Calculated properties

compound; symmetry; method; result
RhAl; R-3m; TM; density of states within about 0.4 eV of the Fermi level 0.338 states/eV per atom
Al5 As2 Sb3; Imm2, No. 44; DFT-PBEsol; lowest optical phonon at the zone centre (negative if imaginary) 54.61 cm⁻¹
Bi3 Sc1 Se4 Te2; Cm, No. 8; r²SCAN+D3(BJ); mean distance from the Bi site to its first shell of neighbours 2.963 Å
Bi1 S1 Sc1; P4/nmm, No. 129; DFT-PBEsol; density of states within about 0.2 eV of the Fermi level 0.133 states/eV per atom